DFT results

transition-state theory on rev-vdW-DF2//r²SCAN+rVV10 gives the etch step (*O)3Si(CH3) + HF(g) + H2O(g) → (*O)3SiF + CH4(g) + H2O(g) (HF replacing CH3, with H2O as the proton's relay) on α-cristobalite SiO<sub>2</sub>(101) surface with 4.9 single silanols/nm² (simulation box with 1.63 nm² in-plane area) (remark: r2SCAN+rVV10 missed its lab check on barriers; a higher saddle may lie on the way; a lower path may exist; other bonds change too) a log₁₀[k(25 °C)/s⁻¹] for reaction from the adsorbed complex of -23.2, a log₁₀[k(250 °C)/s⁻¹] for reaction from the adsorbed complex of -8.3 and a log₁₀[k(600 °C)/s⁻¹] for reaction from the adsorbed complex of -0.3.